Task: estimate the ωB97X-D3(BJ) result for Ru(tmm)(CO)$_2$ + SiH$_4$ → RuH(SiH$_3$)(tmm)(CO)$_2$ (oxidative addition, gas phase) (tmm: trimethylenemethane) (remark: a species has a lower, rearranged form; the bond is only partly broken in the product).
Answer: residual Si···H Mayer bond order in the product after cleavage of that bond 0.43, Ru–Si Mayer bond order in the product (new bond) 0.62 and Ru–H Mayer bond order in the product (new bond) 0.48

Q: What does r2SCAN give for a primary knock-on nitrogen atom in hexagonal GaN [P6$_3$mc, No. 186] (wurtzite lattice, 4 Ga nearest neighbours, simulation cell of 192 atoms at 0 K, initial velocity at roughly 3° to [10$\bar{1}$0] and 59° to the direction towards a bonded neighbour, along a line passing 0.5 Å from the Ga atom 3.7 Å in front, a single 20.6 eV recoil event) (remark: not checked against measurements)?
A: The stored defect energy after relaxation is 8.15 eV.

Task: estimate the RPBE at r2SCAN's lattice result for Al on Mg's site next to B on Mg's site in MgO [Fm-3m] (charge +2, Cs symmetry, local vibrational mode: the highest of 4) (remark: its lab check passed, but had no case like this).
Answer: vibrational wavenumber in the harmonic approximation using a cell with 78 sites and a single k point 1131 1/cm

Task: estimate the r2SCAN with semicore states result for an O atom (bonded to 2 In and 1 Ga at 1.79 to 2.25 Å) in a-In–Ga–Zn–O with cation ratio In:Ga:Zn = 1:2:1 (undefected host, quenched structure no. 5) (remark: such values missed their lab check; a learned potential made the glass).
Answer: ¹⁷O NMR quadrupolar coupling parameter C_Q 4.74 MHz